[r2SCAN meta-GGA] Ni3Sn4 in R-3m: dω/dP of the highest-frequency phonon = 4.7 cm-1/GPa, Grüneisen parameter of the highest-frequency mode = 2.21, min. Grüneisen γ (modes ≥ 50 cm-1) = 1.9, K = 111 GPa